Simulation summary

Crystal, Symmetry, Method, Electronic density of states at the Fermi level N(EF) [per eV per atom]
In6 Mg5, #12, DFT-r2SCAN, 0.40